* PbSnO2, 2D form, uniaxial strain of +2% in the sheet plane, transverse to the shortest primitive vector: DFT-LDA hole mass (harmonic mean over directions) 4.531 m_e, energy relative to the unstrained cell 0.397 meV/atom, uniaxial stress, positive in tension 0.154 N/m
* BaSrZrPbO6 (space group Pmmm, No. 47): GGA-PBE (remark: doubtful) hole mass (harmonic mean over directions) 1.187 m_e